{"formula": "Cd2TeSO8", "sg": "P-4m2", "case": "at 0.5 GPa", "xc": "SOGGA", "remark": "doubtful: the cell may not be fully relaxed", "direction-averaged hole mass mh (harmonic mean) [m₀]": 5.652}